First-principles data

Crystal	System	Theory	Remark	Result
splitting of adsorbed SiI3N(C(CH3)(NCH3))(CH3) into surface-bound SiI3 and N,N'-dimethylacetamidinate fragments on the CoSi2(110) face terminated by both cobalt and silicon	Me-amd: N,N'-dimethylacetamidinate	optB88-vdW//rev-vdW-DF2	not checked against measurements; a lower, chelated state may have been missed	ΔE of reaction with adsorbates at infinite separation -2.01 eV
surface reaction W(CH3)6* + O* ⟶ W(CH2)(CH3)5* + OH* on the W(110) slab	-	r2SCAN+rVV10//rev-vdW-DF2	this method puts whole depositions too far uphill	ΔE of reaction with adsorbates at infinite separation -2.24 eV
hydroxylated rutile SnO2(110) with 4.7 terminal and 4.7 bridging OH groups per nm²	reaction O-H* + Sn(NEtMe)4 → O-Sn(NEtMe)3* + HNEtMe (first ligand exchange), 1.29 nm² cell	HSE06-D3(BJ)//r2SCAN+rVV10	not checked against measurements; sensitive to the slab's thickness	energy change from the separated reactants to the separated products, at the energetically preferred site found -1.40 eV
Si3H8* → SiH3SiH2SiH2* + H* on the Si-terminated tetragonal WSi2(112) surface with 4.8 CH3/nm² preadsorbed	1.24 nm² cell	optB88-vdW//rev-vdW-DF2	not checked against measurements	ΔE of reaction with adsorbates at infinite separation 0.16 eV
the reaction Rh(C2H4)2(Cp)* + H* → Rh(C2H4)2* + CpH* on Rh(100)	-	r2SCAN+rVV10//rev-vdW-DF2	this method puts whole depositions too far uphill; an adsorbate's ring lies on the surface, and has nearly left its metal	ΔE of reaction with adsorbates at infinite separation -0.45 eV
clean Si0.5Ge0.5(100)-p(2×2) with buckled dimers	etch step ClF3(g) → ClF (near the surface, with no covalent bond to it) + F (on 1 Ge) + F (on 1 Si) (ClF3 breaking its Cl-F bond), 1.22 nm² cell	r2SCAN+rVV10	not checked against measurements; a lower product lies off this path; one random arrangement of the alloy	reaction energy from separated reactants to product -6.75 eV
the reaction NiH(tmeda)Cl* + H* → Ni(tmeda)Cl* + H2* on Al-terminated NiAl(100)	tmeda: tetramethylethylenediamine	r2SCAN+rVV10//rev-vdW-DF2	this method puts whole depositions too far uphill	ΔE of reaction with adsorbates at infinite separation 1.34 eV
the reaction MoO2(acac)2* → MoO2(CH3C(O)CHC(CH2)O)(acac)* + H* on Mo(111)	acac: acetylacetonate	r2SCAN+rVV10//rev-vdW-DF2	this method puts whole depositions too far uphill	ΔE of reaction with adsorbates at infinite separation -1.42 eV